compound & system & functional & remark & length of the Ru-H bond created by the reaction, measured in the product [Å] \\
\hline
TiN(111), with a full layer of O in the places of the next N, and H on one O in three, carrying the product of Ru(chd)(CO)3 → Ru(chd)(CO)2* + CO & reaction Ru(chd)(CO)2* + H2 → Ru(chd)(CO)(H2)* + CO, in-plane cell area 0.93 nm² & r2SCAN+rVV10 & - & 1.76 \\
amorphous WO3 with 4.1 OH per nm² (a model of tungsten's native oxide), carrying the product of O-H* + Ru(EtCp)(NC4H4) → O-Ru(EtCp)* + pyrrole & reaction Ru(EtCp)* + H2 → RuH* + EtCpH, in-plane cell area 1.46 nm² & r2SCAN+rVV10 & a structure isn't fully relaxed; one patch of a glass that a learned potential made; the reference surface relaxed to a lower form & 1.55 \\